DFT results

Al2In2AsSb3 (space group P3m1, trigonal), (11-20) surface plane, thickness t = 8.8 Å by PBEsol => electron affinity 3.92 eV
HgBa2O2Br2 (space group C2/m, monoclinic), (010) surface plane, thickness t = 10.6 Å by HISS+SOC => electron affinity 1.49 eV
ordered Mg0.5Zn0.5Se (space group Pna21, orthorhombic), (010) surface plane, thickness t = 8.2 Å by HSE06 => electron affinity 3.23 eV
Y2SSe2 (space group Immm, orthorhombic), (010) surface plane, thickness t = 5.6 Å by mBEEF => electron affinity 3.80 eV
Cd2BeSeTe2 (space group I-4m2, tetragonal), (100) surface plane, thickness t = 4.2 Å by PBEsol => electron affinity 3.46 eV
MgZrNi2Bi2 (space group I-42d), (110) surface, 4.4 Å film by HSE12s => electron affinity 3.45 eV
ScSiSe3 (space group R-3, rhombohedral), two-dimensional structure, 1-layer by rMS-RPBEl => electron affinity 4.61 eV
MnPbBr4 (space group P2/m, monoclinic), two-dimensional structure, 3L by LDA+U => electron affinity 4.06 eV
NiSrH6 (space group R-3m, rhombohedral), (11-20) surface plane, thickness t = 11.6 Å by r2SCAN => electron affinity 3.58 eV
Cd4SSe2Te (space group I-42m, tetragonal), (100) surface plane, thickness t = 12.2 Å by HISS (remark: doubtful: the cell's symmetry or starting geometry may have kept it from a lower structure) => electron affinity 3.91 eV
ZnPS3, two-dimensional structure by mBEEF => electron affinity 3.22 eV
Ag2CuPS4 (space group I-4), (100) surface, 13.8 Å film by HSE06 => electron affinity 3.80 eV
ordered ZrSe1.5Te0.5 (space group Cm, monoclinic), two-dimensional structure, 1-layer by TASK => electron affinity 4.73 eV
Cu2InAlTe4 (space group I-4), (100) surface, 15.2 Å film by PBEsol => electron affinity 3.86 eV
In5AsSb4 (space group I-4), (100) surface, 15.2 Å film by PBEsol => electron affinity 3.85 eV
LaCrF6 (space group Fm-3m), (001) surface, 12.6 Å film by PBEsol => electron affinity 4.25 eV
Ga4AlSb5 (space group I-4m2), (100) surface, 8.7 Å film by HSE06 => electron affinity 3.85 eV
Rb2YScS4, (11-20) film, about 8 Å thick, with Cs for the outermost Rb by MS0 => electron affinity 1.70 eV
AlSiO3 (space group P-31m, trigonal), (10-10) surface plane, thickness t = 4.1 Å by HSE06 => electron affinity 2.06 eV
GaInSeTe (space group P3m1, trigonal), two-dimensional structure, 2L by HISS (remark: doubtful) => electron affinity 4.81 eV
KCl2 (space group C2/m, monoclinic), (010) surface plane, thickness t = 6.5 Å by r2SCAN => electron affinity 3.20 eV
NiMg2O3 (space group P-3m1, trigonal), (11-20) surface plane, thickness t = 8.9 Å by PBEsol+U => electron affinity 2.98 eV
NiTa2O6 (space group P42/mnm), (100) surface, 7.1 Å film by HSE06 => electron affinity 4.75 eV
Ba4SbBr5 (space group C2/m), (110) surface, 19.0 Å film by SCAN+rVV10 => electron affinity 2.27 eV